Compound & Symmetry & Method & Result & expt. \\
\hline
GaCa2Li & Fm-3m & the RPA on formation and cohesion (on PBEsol's orbitals) & RPA formation energy -0.27 eV per atom; cohesive energy in the random-phase approximation 2.05 eV per atom & - \\
LuAsO3 & Pnma & HSE06 & computed min. direct gap 4.48 eV & - \\
elpasolite LaNaCs2I6 & - & PBE & crystallographic density D_x 3.91 g cm⁻³; formation energy ΔE_cp relative to the most competing phases 9 meV/atom; cohesive energy (E_coh) 2.97 eV per atom & LaNaCs2I6 (elpasolite): density = 4.2 g/cm³ (approximate value, Ce-doped) \\
BiCaK & P4/nmm & HSE06 & computed min. direct gap 1.64 eV & - \\
CuNaGe2O6 & Cmmm & a learned potential, on a structure that the potential relaxed and DFT didn't & volume of the MLFF-optimized structure without DFT optimization 9.83 Å3/atom; energy of formation ΔE_f from a machine-learned interatomic potential at the geometry optimized with that potential rather than DFT -1.577 eV per atom; machine-learned force field energy above the hull of competing phases (MLFF-optimised geometry, not optimised by DFT) 119 meV/atom & - \\
Hf2LaTlS6 & P2_1/m & r²SCAN+rVV10 & crystallographic density D_x 6.43 g cm⁻³; formation energy ΔE_cp relative to the most competing phases 1 meV/atom; cohesive energy (E_coh) 5.66 eV per atom & - \\
Ga2Mn6NbGe4 & P6/mmm & r2SCAN & crystallographic density D_x 7.71 g cm⁻³; cohesive energy (E_coh) 3.80 eV per atom; N(E_F) 0.45 per eV per atom & - \\
rock salt barium polonide & - & HSEsol & computed min. direct gap 2.43 eV; crystallographic density D_x 6.43 g cm⁻³; formation energy ΔE_cp relative to the most competing phases -271 meV/atom & density = 6.3 g/cm³ (halite type) \\